DFT results

r²SCAN+rVV10 run on TiAg2Al in Fm-3m finished: density of states within about 0.4 eV of the Fermi level = 0.597 states/eV per atom
MACE-MPA-0 (machine-learned potential) run on Cd4ZrTiO8 in P2221, no. 17 finished: shear modulus (Hill average) = 38.83 GPa, Young's modulus (Hill average) = 105.7 GPa, highest zone-centre vibration of the computed cell = 635.7 cm⁻¹, energy of mixing from Cd2TiO4 and Cd2ZrO4 in the P4322 structure = 4.501 meV/atom, Poisson's ratio (Hill average) = 0.361, longitudinal speed of sound in a polycrystal = 5.452 km/s
DFT (PBEsol) run on InAl5 in P4/mmm, no. 123 finished: volume = 18 Å³ per atom
HSE06 hybrid DFT run on ZrIr in Cmcm, (001) surface, 4.3 Å film finished: density of states within about 0.2 eV of the Fermi level = 0.431 states/eV per atom
PET-OMAD-S (machine-learned potential) run on In3La2YGa3 in Amm2, no. 38 finished: formation energy = -0.6 eV per atom
HSE06 hybrid DFT run on Ga8P7As in R3, no. 146, neutral arsenic on the gallium site (site 3 of 4), 32-site supercell finished: calculated widest gap near the Fermi level = 0.797 eV, calculated gap between filled and empty levels = 0.797 eV
HSE06 hybrid DFT run on K2AgVSe4 in Fddd, no. 70, chlorine atom occupying a selenium lattice site, site fraction 1/16 (remark: doubtful: a label or description may not fit the structure that was computed) finished: lattice constant a = 13.54 Å, lattice constant b = 6.156 Å, lattice constant c = 13.50 Å, mean distance from the doped site to its 2 nearest neighbours = 2.813 Å
DFT (PBEsol) run on Zr (zirconium) in Fm-3m, no. 225, (110) surface, 11.0 Å thick film finished: surface energy = 1.8 J/m²; vs measured: Zr (α (hcp), P63/mmc): mean surface energy 1.9 J/m²
r2SCAN meta-GGA run on MnBiO4, (110)-oriented film, ~8 Å thick, indexed on the ordered crystal's axes, outermost O replaced by Se finished: magnetic moment = 0.6 μB per atom
r2SCAN meta-GGA run on ScCoNiGa in F-43m, no. 216, neutral scandium on the gallium site, 32-site supercell finished: mean outward shift of the defect site's first shell of neighbours = 0.018 Å, largest shift of a host atom = 0.054 Å
r2SCAN meta-GGA run on ZrTiZnGa in I-4m2, no. 119 finished: calculated band gap = 0.0 eV
DD-r²SCANH run on AgAlSe2 (silver aluminum diselenide) in P-4m2, no. 115, tin atom occupying an aluminum lattice site, site fraction 1/8 finished: calculated gap between filled and empty levels = 0.764 eV, net spin moment of the cell = 1 μB, largest spin moment on one atom = 0.156 μB
HISS run on ZrNiSi in Pnma, no. 62 (remark: doubtful: the average over energy may be far from the value at the Fermi level itself, and can even change the other way) finished: density of states within about 0.4 eV of the Fermi level = 0.198 states/eV per atom
mBEEF run on Sc4ZrNi2Bi in Fmmm, no. 69, magnesium atom occupying a bismuth lattice site, site fraction 1/4 finished: density of states within about 0.4 eV of the Fermi level = 1.034 states/eV per atom
HSEsol run on Sr2Pd4As3 in C2, no. 5 finished: density of states within about 0.4 eV of the Fermi level = 0.294 states/eV per atom
r2SCAN meta-GGA run on Y3Ir2Pd in Cmmm finished: density of states within about 0.4 eV of the Fermi level = 0.409 states/eV per atom
DFT (PBEsol) run on TiVRh2 in P4/mmm, no. 123 finished: calculated band gap = 0.0 eV
DFT (PBEsol) run on LaCu2O4 in I41/a, no. 88, silver atom occupying a copper lattice site, site fraction 1/8 finished: density of states within about 0.4 eV of the Fermi level = 0.396 states/eV per atom, spin polarisation near the Fermi level = 10.12 %, net spin moment of the cell = 3.241 μB, largest spin moment on one atom = 0.288 μB
DFT (PBEsol) run on Be12Nb in I4/mmm, neutral Nb-on-Be antisite (12-fold site), 52-atom cell finished: density of states within about 0.4 eV of the Fermi level = 0.208 states/eV per atom
r2SCAN meta-GGA run on Mo3Al8 in C2/m, no. 12 finished: lattice constant a = 9.174 Å, lattice constant b = 3.632 Å, lattice constant c = 10.03 Å, β of the conventional cell = 100.9 °
PET-OMat-S (machine-learned potential) run on InAl4P5 in I-4m2, no. 119, neutral phosphorus vacancy (site 2 of 3), 50-atom supercell, elemental reference states finished: formation energy = 3.9 eV
r2SCAN meta-GGA run on Co7Cu3 in P3m1, Li substituting for Cu (site 1 of 3), 8.33% Li finished: lattice constant a = 2.477 Å, lattice constant c = 20.53 Å, mean distance from the doped site to its 12 nearest neighbours = 2.520 Å, change in volume per atom = 0.019 %
r2SCAN meta-GGA run on V6Mo2Mn in C2/m, no. 12 finished: shortest distance between two atoms = 2.502 Å
r²SCAN+D3(BJ) run on Ag2RhBr6 in P-31m, no. 162, 2D form, 2-layer stack finished: calculated band gap = 0.0 eV